First-principles data

| compound | theory | remark | thermochemical threshold energy at 0 K [eV] |
|---|---|---|---|
| gas-phase dissociative ionization e⁻ + Se(NMe2)(OH) → Se(NMe2) + OH⁺ + 2 e⁻ | ωB97M-V//ωB97X-D3(BJ) | not checked against measurements | 15.55 |
| dissociative (e,2e) ionization of gas-phase MoH(CO)2 to CO⁺ and neutral MoH(CO) | CCSD(T)//ωB97X-D3(BJ) | not checked against measurements; some of this molecule's thresholds have a large triples correction | 15.70 |
| gas-phase dissociative electron attachment e⁻ + ZnH(OMe) → ZnH⁻ + OCH3 | CCSD(T)//ωB97X-D3(BJ) | not checked against measurements | 3.03 |
| electron-impact ion-pair formation from gas-phase Mo(C2H4)(CO)3 producing Mo(CO)3⁻ and C2H4⁺ | PBE0-D3(BJ)//ωB97X-D3(BJ) | not checked against measurements | 10.27 |